First-principles data

According to ωB97M-V//r2SCAN+rVV10 with a CCSD(T) cluster correction, the reaction O-SiH(NMe2)2* + H2O → O-SiH(NMe2)(OH)* + HNMe2 (co-reactant's ligand exchange; following O-H* + SiH(NMe2)3 → O-SiH(NMe2)2* + HNMe2; the grafted Si is bonded to one O of the surface) on α-cristobalite SiO2(101) with 4.9 single silanols per nm² (1.63 nm² cell) (remark: r2SCAN+rVV10 missed its lab check on barriers; a higher saddle may lie on the way) has a ΔE‡ (from the adsorbed state) of 0.97 eV and a saddle-point energy relative to the separated reactants of 0.26 eV.